TiVTe4, sheet by GGA-PBE → DOS near E_F (about ±0.2 eV) 0.554 states/eV per atom, spin polarization near E_F 27.64 %, maximum site-projected spin moment 1.217 μB
SnTe4Zn3 (#123) by PET-OMat-S (machine-learned potential) → cell volume per atom 26.4 Å^3/atom
half-Heusler CoNbSb (#216) by r²SCAN → DOS near E_F (about ±0.2 eV) 1.283 states/eV per atom, average Fermi velocity 2.343 10⁵ m/s
FeMnNi2 (#65) by revTPSS → magnetic moment 0.00 μ_B/atom
Re2S3Se (#156) by vdW-DF-C09 → theoretical bandgap 0.00 eV
rock-salt CsBr (Fm-3m) by r²SCAN+D3(BJ) → cell volume per atom 47.8 Å^3/atom
HfS2Te, ultrathin sheet by GGA-PBE (remark: doubtful) → DOS near E_F (about ±0.2 eV) 0.051 states/eV per atom
α-quartz GeO2 by mBJ (remark: doubtful) → reciprocal of the direction-averaged inverse hole effective mass 9.033 mₑ